DFT results

When one W atom on free-standing monolayer 1T-TiS2 with one S vacancy in the upper face (where it lands from below) is calculated with r2SCAN+rVV10 (remark: the spin state depends on the k-mesh), the Hirshfeld spin moment of W is 0.02 μB and the total magnetization is 1.34 μB.
When one W atom on a free-standing octahedral (1T) HfS$_{2}$ monolayer missing one S atom from the upper face and a nearest S atom from the lower face (adsorbed state, relaxed) is calculated with r2SCAN+rVV10 (remark: the spin state depends on the k-mesh), the Hirshfeld spin moment of W is 0.00 μB and the total magnetization is 0 μB.
We ran r2SCAN+rVV10 on a single W atom on free-standing 1H-MoS$_{2}$ monolayer with a double O_S substitution at one S column (adsorbed state, relaxed) and found that its Hirshfeld spin moment of W is 0.00 μB and its total magnetization is 0 μB.
We ran rev-vdW-DF2 on one W atom on free-standing monolayer 1H-NbS2 with two S vacancies, one in each face and as close as they can be (where it lands) (remark: the spin state depends on the k-mesh) and found that its Hirshfeld spin moment of W is 0.13 μB and its total magnetization is 0.33 μB.